Calculated properties

At the r2SCAN+rVV10 level, the ligand transfer Cl* + Hacac → acac* + HCl, which hands acac to a top La atom (originally bonded to 8 Cl) on (10-10) LaCl3 surface (1.96 nm² slab cell) shows a Bader charge of the reacting Cl atom at the transition state of -0.42 e, a Bader charge of the reacting H atom at the transition state of 0.39 e and a Bader charge of the reacting O atom at the transition state of -1.26 e.